{"compound": "BAl4N2P3", "space_group": "I-4m2", "method": "r2SCAN meta-GGA", "ρ [g/cc]": 2.810, "nearest-neighbor distance averaged over all atoms [Å]": 2.013, "length of lattice vector a [Å]": 3.411, "average distance from the B site to its 4 nearest neighbors [Å]": 2.023}
{"compound": "CoFePd₆", "space_group": "No. 123", "system": "external pressure of 10 GPa", "method": "MACE-MPA-0 (machine-learned potential)", "V/N [A^3/atom]": 13.9}
{"compound": "CaS₃Sn₂", "space_group": "No. 164", "method": "WC", "reciprocal of the direction-averaged inverse hole effective mass [m₀]": 0.178, "GH [GPa]": 34.45, "Young's modulus E in the Hill approximation [GPa]": 87.22, "elastic stiffness coefficient c11 [GPa]": 103.3, "elastic stiffness coefficient c12 [GPa]": 32.71}
{"compound": "TlGaCl6", "space_group": "C2", "method": "DFT-LDA", "onset of the high-absorption region (α ≥ 10/μm) [eV]": 2.888, "R at 589 nm [%]": 16.15, "refractive index at 589 nm": 2.344, "extinction coefficient at 589 nm": 0.000, "refractive index at 193 nm": 2.469, "extinction coefficient at 193 nm": 0.587}
{"compound": "Y4Si2SeS", "space_group": "R3m", "method": "DFT (PBEsol)", "mean density of states in a window of roughly ±0.4 eV centred on EF [states/eV per atom]": 0.479}
{"compound": "Hf3TiPt6", "space_group": "Amm2", "system": "-1% biaxial strain in the (001) plane", "method": "r2SCAN meta-GGA", "length of lattice vector a [Å]": 4.794, "b lattice parameter [Å]": 4.796, "c-axis lattice parameter [Å]": 14.71, "ρ [g/cc]": 17.22, "nearest-neighbor distance averaged over all atoms [Å]": 2.711, "shortest Ti–neighbor distance in the first coordination shell [Å]": 2.653}
{"compound": "diarsenic trioxide", "space_group": "No. 160", "method": "DFT-LDA", "remark": "doubtful: it relaxed to a cell whose proportions differ from the given one's by over 8%", "conduction-band effective mass [m₀]": 0.42}
{"compound": "Cl₅Na₂Tl", "space_group": "No. 107", "method": "DFT (PBEsol)", "lowest optical phonon frequency at Γ (imaginary shown as negative) [cm^-1]": -34.80, "onset of the high-absorption region (α ≥ 10/μm) [eV]": 2.959, "R at 589 nm [%]": 8.281, "refractive index at 589 nm": 1.808, "extinction coefficient at 589 nm": 0.000, "refractive index at 193 nm": 1.765}
{"compound": "Ag₅Cu₂", "space_group": "No. 139", "method": "DFT (PBEsol)", "calculated energy gap [eV]": 0.00}
{"compound": "S₃SeSn₂TaTe₂", "space_group": "No. 8", "method": "r2SCAN+rVV10", "remark": "doubtful: it includes the strain energy of another functional's geometry", "ΔHf [eV per atom]": -0.52}
{"compound": "Re2MoTe6", "space_group": "C2/m", "system": "on the lattice of Ta2MoTe6", "method": "rev-vdW-DF2", "mean density of states in a window of roughly ±0.2 eV centred on EF [states/eV per atom]": 0.847}
{"compound": "AlPtRuW", "space_group": "No. 216", "method": "WC", "calculated energy gap [eV]": 0.00}
{"compound": "In4N2PSb", "space_group": "Cm", "method": "r2SCAN+rVV10", "V/N [A^3/atom]": 22.4}
{"compound": "Ti4Ru3Cu", "space_group": "Fmmm", "method": "DFT (PBEsol)", "V/N [A^3/atom]": 14.1}
{"compound": "BrFO₂", "space_group": "No. 9", "method": "DD-RSH-CAM", "calculated energy gap [eV]": 7.10}
{"compound": "Ni2AgSn6", "space_group": "C2/m", "method": "SevenNet-l3i5 (machine-learned potential)", "V/N [A^3/atom]": 22.1}
{"compound": "HfNbSe₈Zr₂", "space_group": "No. 10", "method": "DFT-LDA", "remark": "doubtful: it includes the strain energy of another functional's geometry", "ΔHf [eV per atom]": -1.19}
{"compound": "HfPd₈", "space_group": "No. 139", "method": "r2SCAN meta-GGA", "V/N [A^3/atom]": 15.3}
{"compound": "Ni3Pd3Sn2", "space_group": "P21/m", "method": "DFT (PBEsol)", "V/N [A^3/atom]": 14.2}
{"compound": "As₆In₇P", "space_group": "No. 160", "method": "MACE-MPA-0 (machine-learned potential)", "lowest optical phonon frequency at Γ (imaginary shown as negative) [cm^-1]": 23.47}
{"compound": "TiCoIrAl", "space_group": "P4222", "method": "DFT (PBEsol)", "lowest optical phonon frequency at Γ (imaginary shown as negative) [cm^-1]": 114.5}
{"compound": "Si₆TaV₂", "space_group": "No. 21", "method": "r2SCAN meta-GGA", "calculated energy gap [eV]": 0.00}
{"compound": "NbPt2S3Se3", "space_group": "Cm", "method": "DFT-LDA", "mean density of states in a window of roughly ±0.2 eV centred on EF [states/eV per atom]": 0.240}
{"compound": "LaCrC2", "space_group": "Amm2", "method": "PET-OMat-S (machine-learned potential)", "lowest optical phonon frequency at Γ (imaginary shown as negative) [cm^-1]": 137.9}